DFT results

Crystal	Symmetry	System	Functional	Result
Fe5Pt4	I4/mmm	NSP calculation	r2SCAN	N(E) within ~0.4 eV of EF 1.511 states/eV per atom
Ga5Al3Se5S3	P3m1	at 1.5 GPa	PET-OMat-S+D3(BJ) (machine-learned potential)	volume 22 Å³/atom